First-principles data

When Ti2TaNbB8 (titanium tantalum niobium boride) (Pmmm) is calculated with SevenNet-0 (machine-learned potential), the volume is 8.9 Å3/atom.
When Ba8Bi2AsP (Amm2) is calculated with PBE, the volume is 41.7 Å3/atom.
When a sheet of MoTe2 (P21/m) (2 layers) is calculated with PBE+D3(BJ), the ⟨dNN⟩ is 2.725 Å, the vertical distance between the top and bottom atoms is 10.73 Å and the mean interlayer d-spacing is 6.630 Å.
We ran HSE06@PBE on BaSnF4 (barium tin fluoride) (P4/nmm) and found that its calculated widest band gap in the vicinity of the Fermi level is 4.364 eV and its calculated energy gap between occupied and unoccupied states is 4.364 eV.
We ran vdW-DF-cx on the Mo-W-Sn compound Mo2WSn6 (C222) (remark: doubtful: it includes the strain energy of another functional's geometry) and found that its ΔE_mix vs. P6222 MoSn2 and P6222 WSn2 is -2.651 meV atom⁻¹.
When a neutral C-on-Si antisite defect (CSi) (3-fold site) in Ge5Si2C5 (Pm) (24-atom supercell) is calculated with GFN1-xTB (tight binding), the near-Fermi-level density of states (DOS, window half-width ≈ 0.4 eV) is 0.130 states/eV per atom.
We ran SevenNet-l3i5 (machine-learned potential) on Ga3Al2PAs4 (R3m) and found that its C44 is 27.72 GPa.
When a neutral Te vacancy in HgTe (F-43m) (32-atom cell) is calculated with PBEsol, the mean outward NN displacement Δr around the defect is 0.602 Å and the maximum host-atom displacement Δr_max is 0.602 Å.